Computed values

With r²SCAN+rVV10, we obtain for TiN(100), starting from the clean surface, with 8.4 N per nm² each exchanged for 3 F (surface unit cell of 0.71 nm²) (remark: a rebuilt layer, which a real surface needn't reach) a work function of 4.83 eV and a change in work function from the unmodified surface of 2.03 eV.

Calculations on a Ga atom (bonded to 4 O; 3.91 Å from the defect) at an O vacancy (charge 0; the missing O was bonded to 4 Zn; nearest metals Zn at 1.5 Å, Zn at 1.5 Å, Zn at 1.8 Å, Ga at 2.9 Å and Zn at 3.0 Å) in Ga-Zn-O in the amorphous phase (Ga:Zn at. ratio 1:2) with r2SCAN (remark: not checked against measurements; a learned potential made the glass; with the core hole its sign may differ) yield an initial-state Ga 1s binding-energy shift (relative to its element's mean in the defect-free film) of -0.35 eV and an initial-state Ga 1s binding-energy shift (relative to the same atom without the defect) of 0.25 eV.

With rev-vdW-DF2, we obtain for the reaction Al(CH3)2Br* → Al(CH3)2* + Br* on Mo(321) (remark: the barrier may be too low, as DFT didn't follow the whole path) a Al-Br distance in the transition state (breaking bond) of 3.71 Å, a magnitude of the transition state's imaginary frequency (rigid slab) of 38 cm-1, a net Bader charge on the adsorbate in the transition state of -0.41 e and a zero-point correction to the forward barrier of -0.02 eV.

Calculations on the reaction Ge-H* + BCl3 → Ge-Cl* + BHCl2 on H-terminated Ge(100)-(2×1), one H per surface dimer atom (1.28 nm² surface unit cell) with rev-vdW-DF2//r²SCAN+rVV10 (remark: not checked against measurements) yield a reaction energy (from the separated reactants to the adsorbed products) of -0.35 eV, a reaction energy (from the separated reactants to the separated products) of -0.11 eV and a desorption energy of the gaseous product of 0.24 eV.

Calculations on a single F-for-Si substitution 3.0 Å under the mixed Co–Si termination of CoSi(100) (F shifts off the site during geometry optimization) with BEEF-vdW on rescaled rev-vdW-DF2 geometries (remark: the same calculation in rev-vdW-DF2 missed its lab check on pure metals) yield a segregation energy (from the like site 4.4 Å deep, negative if this site is favored) of -0.21 eV.

With r²SCAN+rVV10, we obtain for the band of the rock of CH3 bonded to Si (mixed with the motion of the slab's own bonds; the higher in wavenumber of 2 such; 3 modes per cell) at the reacting site after the step C-H* + SiMe3(NMe2) → C-SiMe3* + HNMe2 on diamond(111) with 1 ML of H (one on each surface C atom) (0.9 nm² supercell) (remark: the product may have lower forms; less sure, as it couples to atoms that were held) a harmonic wavenumber of the band's lowest mode of 843 cm-1, a harmonic wavenumber of the band's highest mode of 879 cm-1, a harmonic wavenumber (as seen by a field normal to the surface) of 879 cm-1 and a harmonic wavenumber (as seen by a field parallel to the surface) of 844 cm-1.

Calculations on the I_1 stacking fault on (0001) in GaN (gallium mononitride) (space group No. 186) (in-plane biaxial strain of −2% (negative = compressive), periodic array with 50 Å spacing) with HSE06 on r²SCAN geometries (remark: not checked against measurements) yield a calculated band gap narrowing of 0.018 eV, a valence band edge relative to the perfect crystal's of 0.007 eV, a conduction band edge relative to the perfect crystal's of -0.011 eV and a calculated band gap without the fault of 3.307 eV.

Calculations on gaseous MgH(OMe) (name: hydrido(methoxo)magnesium) with binary-encounter-Bethe (BEB) theory on Hartree-Fock orbitals with an ωB97M-V threshold (remark: not checked against measurements) yield a total electron-impact ionization cross section at 10 eV of 0.172 Å², a total electron-impact ionization cross section at 12 eV of 1.12 Å², a total electron-impact ionization cross section at 15 eV of 2.37 Å², a total electron-impact ionization cross section at 20 eV of 4.29 Å², a total electron-impact ionization cross section at 30 eV of 6.71 Å² and a total electron-impact ionization cross section at 50 eV of 8.38 Å².

Calculations on H loss from adsorbed Mo(NH2)I3 to give Mo(NH)I3* and H* on β-Mo2N(001) with Mo/N termination with harmonic transition-state theory on rev-vdW-DF2 (remark: this method missed its lab check on barriers; the program warned about an electronic state) yield a log10 of the backward rate constant in s⁻¹ (300 °C, per site at unit coverages) of 1.9.

With RPBE//rev-vdW-DF2, we obtain for the reaction CH* → C* + H* on Ni/Si-terminated NiSi(010) (axes b < a < c) (remark: not checked against measurements) a reaction energy (each species adsorbed separately) of 0.55 eV.

Calculations on Sn substituting for O in free-standing monolayer SnO with r²SCAN+rVV10 + SOC (remark: the same atoms are lower as another defect; an unsure charge correction; such values missed their lab check) yield a transition level above valence band (+2/+1) of -0.05 eV, a transition level below conduction band (+2/+1) of 3.46 eV and a transition level relative to the vacuum level (+2/+1) of -5.91 eV.

Calculations on the reaction O-H* + MoOCl4 → O-MoOCl3* + HCl at a full inhibitor layer of aniline (bound by aniline + OH* → C6H6N* + H2O; 4.5 per nm²) on a-Al2O3 (7.2 OH/nm²) (1.11 nm² surface unit cell, gas-phase pressure of 10 Pa) with transition-state theory on optB88-vdW//r²SCAN+rVV10 (remark: not checked against measurements; from a constrained structure, not a true saddle; one patch of a glass that a learned potential made; the slab has a lower form; with estimated vibrations) yield a log10 of the reaction probability per collision (400 °C) of -23.3.

With rev-vdW-DF2//r²SCAN+rVV10, we obtain for the etch step (*Ge)2(*GeCl)SiCl → the surface without it + SiCl2(g) (SiCl2 leaving, with its neighbour's Cl; Ge in place of three of the site's Si neighbours) on Cl-terminated Si(100)-(2×1), one Cl per dimer atom (surface unit cell of 1.18 nm²) (remark: r2SCAN+rVV10 missed its lab check on barriers; for the first to leave a perfect terrace) an activation barrier of 3.09 eV, a reverse barrier (from the adsorbed products) of 0.12 eV and an overall barrier (largest rise from any state to a later one, desorption included) of 3.50 eV.

Calculations on a P-on-Hf substitution in monoclinic hafnium(IV) oxide (net spin moment: 0 μB for charge +1, 1 μB for charge 0, metastable defect configuration for charge 0) with HSE06 (remark: one charge is never the lowest (negative U); such values missed their lab check) yield a relaxation energy (charge +1, from the geometry of charge 0) of 1.29 eV, a Huang Rhys factor (charge +1, from the geometry of charge 0) of 41, an effective phonon energy (charge +1, along the +1/0 configuration coordinate) of 27 meV and an effective phonon energy (charge 0, along the +1/0 configuration coordinate) of 25 meV.

Calculations on wurtzite Al0.75Sc0.25N doped with 16.7% La on the cation sites (stress-free, one Al28Sc12La8N48 SQS, homogeneous ferroelectric reversal along the path through the layered-hexagonal nonpolar reference) with r2SCAN (remark: the same calculation in r2SCAN+rVV10 missed its lab check; real films switch at far lower fields) yield an intrinsic coercive field from the path's steepest slope (forward) of 20.3 MV/cm and an intrinsic coercive field from the path's steepest slope (backward) of 28.7 MV/cm.

With LAK on r²SCAN geometries, we obtain for an In atom (bonded to 6 O; 3.78 Å from the defect) at interstitial H (charge -1; as H on metal; nearest metals In at 1.8 Å, Ga at 1.9 Å, Ga at 2.5 Å, Ga at 2.8 Å and In at 3.8 Å) in amorphous InGaZnO4 cooled from the melt at 3 K/ps (remark: such values missed their lab check, which had only other elements; a learned potential made the glass; usually not the lowest form at this charge; includes a lasting rearrangement of the glass) a quadrupole coupling C_Q of ¹¹⁵In of -93 MHz.